Computed values

Crystal & Space group & Functional & Result \\
\hline
Co6MoTa & #187 & r2SCAN meta-GGA & 11 component of the elastic stiffness tensor in Voigt notation 382 GPa; 12 component of the elastic stiffness tensor in Voigt notation 175 GPa; 13 component of the elastic stiffness tensor in Voigt notation 111 GPa; 33 component of the elastic stiffness tensor in Voigt notation 423 GPa; 44 component of the elastic stiffness tensor in Voigt notation 97.3 GPa \\
La5IrGa2 & Pbam & r2SCAN meta-GGA & 11 component of the elastic stiffness tensor in Voigt notation 49.9 GPa; 12 component of the elastic stiffness tensor in Voigt notation 39.9 GPa; 13 component of the elastic stiffness tensor in Voigt notation 38.7 GPa; 22 component of the elastic stiffness tensor in Voigt notation 66.9 GPa; 23 component of the elastic stiffness tensor in Voigt notation 41.7 GPa; 33 component of the elastic stiffness tensor in Voigt notation 83.0 GPa \\
CuS2F & #20 & r²SCAN+rVV10 & 11 component of the elastic stiffness tensor in Voigt notation 194 GPa; 12 component of the elastic stiffness tensor in Voigt notation 31.8 GPa; 13 component of the elastic stiffness tensor in Voigt notation 61.7 GPa; 22 component of the elastic stiffness tensor in Voigt notation 34.2 GPa; 23 component of the elastic stiffness tensor in Voigt notation 44.9 GPa; 33 component of the elastic stiffness tensor in Voigt notation 95.4 GPa \\
ZnPt2Pd3 & #65 & r2SCAN meta-GGA & 11 component of the elastic stiffness tensor in Voigt notation 262 GPa; 12 component of the elastic stiffness tensor in Voigt notation 185 GPa; 13 component of the elastic stiffness tensor in Voigt notation 181 GPa; 22 component of the elastic stiffness tensor in Voigt notation 255 GPa; 23 component of the elastic stiffness tensor in Voigt notation 165 GPa; 33 component of the elastic stiffness tensor in Voigt notation 255 GPa \\
Ru3MoV4 & #47 & r2SCAN meta-GGA & 44 component of the elastic stiffness tensor in Voigt notation 122 GPa; 55 component of the elastic stiffness tensor in Voigt notation 103 GPa; 66 component of the elastic stiffness tensor in Voigt notation 97.9 GPa \\
Al4Zn4Sr3 & #217 & r2SCAN meta-GGA & 11 component of the elastic stiffness tensor in Voigt notation 108 GPa; 12 component of the elastic stiffness tensor in Voigt notation 20.5 GPa; 44 component of the elastic stiffness tensor in Voigt notation 21.1 GPa \\
MnCo & Imma & r2SCAN meta-GGA & 44 component of the elastic stiffness tensor in Voigt notation 48.0 GPa; 55 component of the elastic stiffness tensor in Voigt notation 114 GPa; 66 component of the elastic stiffness tensor in Voigt notation 114 GPa \\
Rh5Eu2B4 & #69 & r2SCAN meta-GGA & 11 component of the elastic stiffness tensor in Voigt notation 353 GPa; 12 component of the elastic stiffness tensor in Voigt notation 93.8 GPa; 13 component of the elastic stiffness tensor in Voigt notation 95.7 GPa; 22 component of the elastic stiffness tensor in Voigt notation 263 GPa; 23 component of the elastic stiffness tensor in Voigt notation 122 GPa; 33 component of the elastic stiffness tensor in Voigt notation 356 GPa \\
Zn2IrSr & #63 & r2SCAN meta-GGA & 11 component of the elastic stiffness tensor in Voigt notation 118 GPa; 12 component of the elastic stiffness tensor in Voigt notation 27.0 GPa; 13 component of the elastic stiffness tensor in Voigt notation 56.4 GPa; 22 component of the elastic stiffness tensor in Voigt notation 87.3 GPa; 23 component of the elastic stiffness tensor in Voigt notation 32.3 GPa; 33 component of the elastic stiffness tensor in Voigt notation 64.7 GPa \\
VFeTe3 & #11 & r²SCAN+rVV10 & 44 component of the elastic stiffness tensor in Voigt notation 23.2 GPa; 55 component of the elastic stiffness tensor in Voigt notation 17.9 GPa; 66 component of the elastic stiffness tensor in Voigt notation 12.7 GPa; 15 component of the elastic stiffness tensor in Voigt notation -4.2 GPa; 25 component of the elastic stiffness tensor in Voigt notation 0.2 GPa; 35 component of the elastic stiffness tensor in Voigt notation -14.3 GPa \\
Cr8MnAg3S16 & #160 & r2SCAN meta-GGA & 11 component of the elastic stiffness tensor in Voigt notation 124 GPa; 12 component of the elastic stiffness tensor in Voigt notation 71.7 GPa; 13 component of the elastic stiffness tensor in Voigt notation 67.3 GPa; 33 component of the elastic stiffness tensor in Voigt notation 128 GPa; 44 component of the elastic stiffness tensor in Voigt notation 22.1 GPa; 14 component of the elastic stiffness tensor in Voigt notation -5.4 GPa \\
Rh4Mg4La3 & #71 & r2SCAN meta-GGA & 11 component of the elastic stiffness tensor in Voigt notation 105 GPa; 12 component of the elastic stiffness tensor in Voigt notation 67.8 GPa; 13 component of the elastic stiffness tensor in Voigt notation 70.1 GPa; 22 component of the elastic stiffness tensor in Voigt notation 110 GPa; 23 component of the elastic stiffness tensor in Voigt notation 47.5 GPa; 33 component of the elastic stiffness tensor in Voigt notation 98.9 GPa \\
C4H6MnO5 & #33 & r²SCAN+U+rVV10 & 11 component of the elastic stiffness tensor in Voigt notation 47.5 GPa; 12 component of the elastic stiffness tensor in Voigt notation 19.2 GPa; 13 component of the elastic stiffness tensor in Voigt notation 21.2 GPa; 22 component of the elastic stiffness tensor in Voigt notation 39.5 GPa; 23 component of the elastic stiffness tensor in Voigt notation 36.0 GPa; 33 component of the elastic stiffness tensor in Voigt notation 40.1 GPa \\
BeCdTe2 & #8 & r²SCAN+rVV10 & 11 component of the elastic stiffness tensor in Voigt notation 90.8 GPa; 12 component of the elastic stiffness tensor in Voigt notation 24.7 GPa; 13 component of the elastic stiffness tensor in Voigt notation 35.1 GPa; 22 component of the elastic stiffness tensor in Voigt notation 81.3 GPa; 23 component of the elastic stiffness tensor in Voigt notation 37.2 GPa; 33 component of the elastic stiffness tensor in Voigt notation 87.8 GPa \\
LaB2O4Cl & #2 & r2SCAN meta-GGA & 45 component of the elastic stiffness tensor in Voigt notation 2.7 GPa; 46 component of the elastic stiffness tensor in Voigt notation 1.7 GPa; 56 component of the elastic stiffness tensor in Voigt notation -7.4 GPa \\
C12H12BiI3N2 & #2 & r²SCAN+rVV10 & 24 component of the elastic stiffness tensor in Voigt notation -2.5 GPa; 25 component of the elastic stiffness tensor in Voigt notation -1.0 GPa; 26 component of the elastic stiffness tensor in Voigt notation 17.2 GPa; 34 component of the elastic stiffness tensor in Voigt notation 0.7 GPa; 35 component of the elastic stiffness tensor in Voigt notation -0.5 GPa; 36 component of the elastic stiffness tensor in Voigt notation -1.6 GPa \\